DFT results

formula; case; functional; remark; result
hydroxylated m-HfO2(001) at a bridging OH coverage of 7.6 nm⁻²; "N atom (in C11H24N3Zr; bonded to 2 C and Zr, and to Hf of the surface) of reacted ZrCp(NMe2)3 (turned into C11H24N3Zr (with H from the slab, on Hf and O)), surface coverage 0.95 nm⁻²"; HSE06 ΔSCF on r2SCAN+rVV10 geometries; "its lab check passed, but had no case like this; other products may be lower"; BE(N 1s) relative to E_vac of the surface prior to adsorption (single-line experimental calibration) 403.05 eV
clean (0001) surface of β-Si3N4; "surface N atom (bonded to 3 Si, and to Si of the adsorbate; level with the adsorbate-free surface's top heavy atom) beside intact adsorbed SiF4, surface coverage 0.67 nm⁻²"; HSE06 ΔSCF on r2SCAN+rVV10 geometries; "its lab check passed, but had no case like this; the surface is metastable, as it has a lower form; partly dissociated, with a bond stretched by over 18%; at best metastable, as a reacted form is lower"; "BE(N 1s) relative to E_vac of the surface prior to adsorption (single-line experimental calibration) 404.92 eV; ΔE_B(N 1s) relative to the substrate line 2.26 eV"
clean AlN(10-10) surface; "N atom (in C9H24HfN3; bonded to 2 C and Hf) of reacted Hf(NEtMe)4 (split into C9H24HfN3 (on Al and N) and C3H8N (on Al)), surface coverage 0.59 nm⁻²"; HSE06 ΔSCF on r2SCAN+rVV10 geometries; "its lab check passed, but had no case like this; other products may be lower"; "BE(N 1s) relative to E_vac of the surface prior to adsorption (single-line experimental calibration) 402.88 eV; ΔE_B(N 1s) relative to the substrate line 1.76 eV"
SiO2(101) (α-cristobalite, single SiOH: 4.9 nm⁻²); "N atom (in H5N2Si; bonded to H, N and Si) of the adsorbed product of the step O-SiH3* + N2H4 → O-SiH2(NHNH2)* + H2 (earlier: SiH3(NiPr2) binds at O-H and loses NiPr2 as HNiPr2), surface coverage 0.61 nm⁻²"; PBEsol ΔSCF on r2SCAN+rVV10 geometries; "its lab check passed, but had no case like this; the product may have lower forms"; BE(N 1s) relative to E_vac of the surface prior to adsorption (single-line experimental calibration) 405.39 eV